Calculated properties

## PbNpF<sub>6</sub> (space group Fm-3m)
r2SCAN results
m<sub>e</sub>* (DOS): 28 m₀
CB effective density of states at room temperature: 3.7e+21 per cm³
CB1–CB2 separation within the CBM spin channel: 0.04 eV
energy offset to the CBM of the other spin channel: 0.24 eV
density of states effective mass of holes: 45 m₀
effective density of states for holes at room temperature: 7.6e+21 per cm³

## BaLaMnN<sub>4</sub> (space group P2<sub>1</sub>/m)
r2SCAN results
m<sub>e</sub>* (DOS): 2.6 m₀
CB effective density of states at room temperature: 1.1e+20 per cm³
energy of the next conduction band above the lowest one: 0.44 eV
effective hole mass: 2.8 m₀
density of states effective mass of holes: 9.3 m₀
effective density of states for holes at room temperature: 7.1e+20 per cm³

## Sr<sub>4</sub>TaVO<sub>8</sub> (space group Cmmm)
r²SCAN+U results
m<sub>e</sub>* (DOS): 3.3 m₀
CB effective density of states at room temperature: 1.5e+20 per cm³
CB1–CB2 separation within the CBM spin channel: 0.85 eV
effective hole mass: 19 m₀
density of states effective mass of holes: 14 m₀
effective density of states for holes at room temperature: 1.4e+21 per cm³

## ordered BeTe<sub>0.75</sub>Se<sub>0.25</sub> (space group P-4m2)
r2SCAN results
m<sub>e</sub>* (DOS): 0.48 m₀
CB effective density of states at room temperature: 8.2e+18 per cm³
energy of the next conduction band above the lowest one: 0.08 eV
effective hole mass: 0.41 m₀
density of states effective mass of holes: 1.0 m₀
effective density of states for holes at room temperature: 2.6e+19 per cm³

## KTlSn<sub>2</sub>Br<sub>6</sub> (space group R3)
r²SCAN+rVV10 results
m<sub>e</sub>* (DOS): 4.6 m₀
CB effective density of states at room temperature: 2.4e+20 per cm³
energy of the next conduction band above the lowest one: 0.00 eV
effective hole mass: 0.98 m₀
density of states effective mass of holes: 0.93 m₀
effective density of states for holes at room temperature: 2.2e+19 per cm³

## K2MgH2F2 (space group I4/mmm)
r2SCAN results
m<sub>e</sub>* (DOS): 0.55 m₀
CB effective density of states at room temperature: 1e+19 per cm³
energy of the next conduction band above the lowest one: 2.43 eV
effective hole mass: 1.4 m₀
density of states effective mass of holes: 2.8 m₀
effective density of states for holes at room temperature: 1.1e+20 per cm³

## Tl6SeI4 (space group P4/mnc)
r²SCAN+rVV10 results
m<sub>e</sub>* (DOS): 0.30 m₀
CB effective density of states at room temperature: 4.2e+18 per cm³
energy of the next conduction band above the lowest one: 0.16 eV
effective hole mass: 0.35 m₀
density of states effective mass of holes: 0.45 m₀
effective density of states for holes at room temperature: 7.6e+18 per cm³

## CsAuSe (space group Cmcm)
r²SCAN+rVV10 results
m<sub>e</sub>* (DOS): 0.70 m₀
CB effective density of states at room temperature: 1.5e+19 per cm³
energy of the next conduction band above the lowest one: 0.17 eV
effective hole mass: 0.95 m₀
density of states effective mass of holes: 1.1 m₀
effective density of states for holes at room temperature: 2.9e+19 per cm³

## Mg<sub>0.5</sub>Zn<sub>0.5</sub>SiO<sub>3</sub> orthopyroxene
r2SCAN results
m<sub>e</sub>* (DOS): 0.47 m₀
CB effective density of states at room temperature: 8.1e+18 per cm³
energy of the next conduction band above the lowest one: 0.35 eV
effective hole mass: 8.2 m₀
density of states effective mass of holes: 6.9 m₀
effective density of states for holes at room temperature: 4.5e+20 per cm³

## K<sub>2</sub>CaTiO<sub>4</sub> (space group Pmn2<sub>1</sub>)
r2SCAN results
m<sub>e</sub>* (DOS): 0.68 m₀
CB effective density of states at room temperature: 1.4e+19 per cm³
energy of the next conduction band above the lowest one: 1.14 eV
effective hole mass: 14 m₀
density of states effective mass of holes: 16 m₀
effective density of states for holes at room temperature: 1.5e+21 per cm³

## Cu2Mg3Si4O14 (space group C2/c)
r2SCAN results
m<sub>e</sub>* (DOS): 5.4 m₀
CB effective density of states at room temperature: 3.1e+20 per cm³
energy of the next conduction band above the lowest one: 0.17 eV
effective hole mass: 8.9 m₀
density of states effective mass of holes: 11 m₀
effective density of states for holes at room temperature: 9.8e+20 per cm³

## BaPd(PO<sub>4</sub>)<sub>2</sub> (space group C2/m)
r2SCAN results
m<sub>e</sub>* (DOS): 4.4 m₀
CB effective density of states at room temperature: 2.3e+20 per cm³
energy of the next conduction band above the lowest one: 0.49 eV
effective hole mass: 4.0 m₀
density of states effective mass of holes: 6.5 m₀
effective density of states for holes at room temperature: 4.2e+20 per cm³

## C<sub>26</sub>H<sub>32</sub>N<sub>6</sub>NiO<sub>8</sub> (space group P-1)
r²SCAN+rVV10 results
m<sub>e</sub>* (DOS): 7.3 m₀
CB effective density of states at room temperature: 4.9e+20 per cm³
CB1–CB2 separation within the CBM spin channel: 0.31 eV
energy offset to the CBM of the other spin channel: 0.32 eV
effective hole mass: 2.9 m₀
density of states effective mass of holes: 2.7 m₀

## Fr₃RhCl₆ (space group C2/m)
r²SCAN+rVV10 results
m<sub>e</sub>* (DOS): 2.8 m₀
CB effective density of states at room temperature: 1.2e+20 per cm³
energy of the next conduction band above the lowest one: 0.05 eV
effective hole mass: 17 m₀
density of states effective mass of holes: 23 m₀
effective density of states for holes at room temperature: 2.8e+21 per cm³

## Ag<sub>2</sub>C<sub>2</sub>O<sub>5</sub> (space group P1)
r2SCAN results
m<sub>e</sub>* (DOS): 0.63 m₀
CB effective density of states at room temperature: 1.3e+19 per cm³
energy of the next conduction band above the lowest one: 2.19 eV
effective hole mass: 3.1 m₀
density of states effective mass of holes: 5.5 m₀
effective density of states for holes at room temperature: 3.2e+20 per cm³

## GdScCCl2 (space group P3m1)
r²SCAN+rVV10 results
m<sub>e</sub>* (DOS): 1.1 m₀
CB effective density of states at room temperature: 2.9e+19 per cm³
CB1–CB2 separation within the CBM spin channel: 3.08 eV
energy offset to the CBM of the other spin channel: 0.32 eV
effective hole mass: 2.4 m₀
density of states effective mass of holes: 2.9 m₀

## NaZn<sub>2</sub>BO<sub>4</sub> (space group I-42m)
r2SCAN results
m<sub>e</sub>* (DOS): 0.36 m₀
CB effective density of states at room temperature: 5.4e+18 per cm³
energy of the next conduction band above the lowest one: 4.56 eV
effective hole mass: 1.9 m₀
density of states effective mass of holes: 3.2 m₀
effective density of states for holes at room temperature: 1.4e+20 per cm³

## Na<sub>6</sub>AlF<sub>12</sub> (space group R-3)
r2SCAN results
m<sub>e</sub>* (DOS): 2.2 m₀
CB effective density of states at room temperature: 8.2e+19 per cm³
CB1–CB2 separation within the CBM spin channel: 0.36 eV
density of states effective mass of holes: 21 m₀
effective density of states for holes at room temperature: 2.5e+21 per cm³
separation of the two highest valence bands in the VBM spin channel: 0.01 eV

## C<sub>7</sub>H<sub>2</sub>BrCl<sub>2</sub>N (space group P2<sub>1</sub>/c)
r²SCAN+rVV10 results
m<sub>e</sub>* (DOS): 11 m₀
CB effective density of states at room temperature: 9e+20 per cm³
energy of the next conduction band above the lowest one: 0.00 eV
effective hole mass: 7.9 m₀
density of states effective mass of holes: 8.3 m₀
effective density of states for holes at room temperature: 6e+20 per cm³

## RbFeNbS<sub>3</sub> (space group P2<sub>1</sub>/m)
r2SCAN results
m<sub>e</sub>* (DOS): 1.7 m₀
CB effective density of states at room temperature: 5.6e+19 per cm³
CB1–CB2 separation within the CBM spin channel: 0.16 eV
effective hole mass: 0.78 m₀
density of states effective mass of holes: 2.0 m₀
effective density of states for holes at room temperature: 6.9e+19 per cm³

## CaCuNpSe<sub>3</sub> (space group Cmcm)
r2SCAN results
m<sub>e</sub>* (DOS): 0.51 m₀
CB effective density of states at room temperature: 9.1e+18 per cm³
CB1–CB2 separation within the CBM spin channel: 0.22 eV
energy offset to the CBM of the other spin channel: 0.45 eV
effective hole mass: 0.78 m₀
density of states effective mass of holes: 0.67 m₀

## AgZnCo<sub>2</sub>F<sub>8</sub> (space group Cmmm)
r²SCAN+U results
m<sub>e</sub>* (DOS): 12 m₀
CB effective density of states at room temperature: 1.1e+21 per cm³
CB1–CB2 separation within the CBM spin channel: 3.22 eV
effective hole mass: 12 m₀
density of states effective mass of holes: 15 m₀
effective density of states for holes at room temperature: 1.5e+21 per cm³

## Sr<sub>5</sub>Sn<sub>2</sub>As<sub>6</sub> (space group Pbam)
r²SCAN+rVV10 results
m<sub>e</sub>* (DOS): 0.16 m₀
CB effective density of states at room temperature: 1.7e+18 per cm³
energy of the next conduction band above the lowest one: 0.30 eV
effective hole mass: 0.48 m₀
density of states effective mass of holes: 1.6 m₀
effective density of states for holes at room temperature: 5.1e+19 per cm³

## NaCaDyF<sub>6</sub> (space group P3)
r2SCAN results
m<sub>e</sub>* (DOS): 0.58 m₀
CB effective density of states at room temperature: 1.1e+19 per cm³
energy of the next conduction band above the lowest one: 0.75 eV
effective hole mass: 8.6 m₀
density of states effective mass of holes: 26 m₀
effective density of states for holes at room temperature: 3.3e+21 per cm³